First-principles data

copper dialuminide (CuAl$_2$) [I4/mcm], 0.2 at.% excess Al by RPBE + dilute-defect thermodynamics (remark: the same calculation in r2SCAN missed its lab check on diffusion in compounds; a lower path may exist) => E$_a$ = E$_f$ + E$_m$ for diffusion in the ab plane mediated by Cu antisite-vacancy pairs at 300 °C, effective value 3.04 eV, effective activation energy for divacancy-mediated diffusion in the basal plane at 300 °C (formation + migration) 2.34 eV